| formula | symmetry | system | functional | remark | electron affinity χ [eV] |
|---|---|---|---|---|---|
| Cs2NiH4 | I4/mmm | (100) surface, 12.2 Å film | DFT-HSE06 | - | 1.39 |
| Sr2InNbO6 (010) surface | P2_1/c | 8.6 Å thick film | HISS | - | 2.62 |
| CsAuTe (001) surface | Pmma | 7.3 Å thick film | HSE03+SOC | - | 1.92 |
| Sr2V2O7 | - | (110)-oriented film, slab thickness of about 12 Å, indexed in the ordered cell, O atoms nearest the surface replaced with Se | SOGGA | - | 4.09 |
| KAuCdS2 | P2/c | (010) surface, 5.3 Å film | SCAN+rVV10 | - | 2.64 |
| CdZn2S3 (11-20) surface | R3m | 7.8 Å thick film | vdW-DF2 | - | 4.43 |
| CaZn2P2 (10-11) surface | P-3m1 | 9.2 Å thick film | vdW-DF2 | - | 4.05 |
| KNCO (11-20) surface | R3m | 10.4 Å thick film | HISS | - | 0.91 |
| Mn2CoO6 | C2/m | sheet, 2 layers | r2SCAN+D3(BJ) | not the ground state | 7.68 |
| Cd2SeTe | P4/nmm | (100) surface, 4.2 Å film | r2SCAN+D4 | - | 3.99 |
| FrInO2 (110) surface | I-42d | 11.2 Å thick film | HISS | - | 2.31 |
| SnZnO2 (010) surface | Pm | 11.9 Å thick film | DFT-r2SCAN | - | 3.17 |
| SnGeSeTe (11-20) surface | R3m | 6.3 Å thick film | DFT-PBEsol | - | 4.22 |
| Na2PdH4 (101) surface | I4/mmm | 12.3 Å thick film | LAK | - | 2.28 |
| MgCN2 (11-20) surface | R-3m | 4.9 Å thick film | DFT-r2SCAN | - | 1.66 |
| RbAlPH (11-20) surface | P6_3mc | 5.9 Å thick film | DFT-PBEsol | - | 2.65 |
| SnBr2 (10-10) surface | P6_3/m | 14.3 Å thick film | DFT-PBEsol | - | 3.74 |
| SrBeSbH | P3m1 | (11-20) surface, 12.6 Å film | DFT (LDA) | - | 3.40 |
| LaCoN3 (010) surface | C2/m | 8.0 Å thick film | DFT-r2SCAN | - | 2.27 |
| CuSe2Cl | P21/c | sheet, 3 layers | HISS+SOC | - | 4.88 |
| Sc3InGaN5 (010) surface | Imm2 | 9.0 Å thick film | DFT-HSE06 | - | 2.47 |
| wolframite-type FeMoO4 (001) surface | - | 4.9 Å thick film | DFT-r2SCAN | - | 4.90 |
| YTlSSe | P63mc | (11-20) surface, 8.0 Å film | DFT-PBEsol | - | 2.71 |
| ZrS2I2 | - | Se incorporated on the I sublattice in a sheet, sublattice concentration 1/12 | DFT-r2SCAN | - | 5.58 |
| Pb3SSeTe (110) surface | C2/m | 12.4 Å thick film | r2SCAN+rVV10 | - | 3.61 |
| Pb4SnTe5 (100) surface | Immm | 4.5 Å thick film | DFT (LDA) | - | 3.75 |
| Cs2CdAsH (100) surface | P2_1/m | 21.7 Å thick film | optB88-vdW | - | 0.33 |
| Hf3TiS5Se3 | Cm | two-dimensional structure, 1-layer-thick film | rVV10 | - | 5.43 |
| YTaN2O (100) surface | Pnma | 11.4 Å thick film | DFT-r2SCAN | - | 3.21 |
| stannite-type Cu2HgSiTe4 (100) surface | - | 9.1 Å thick film | DFT-HSE06 | - | 4.74 |
| SrCa8Bi6 (0001) surface | R-3 | 14.5 Å thick film | DFT-PBEsol | - | 2.55 |
| PbMn2Br6 | - | I substituting for Br (next to 3 Mn) in a sheet, 1 in 18 | HSE03 | - | 3.23 |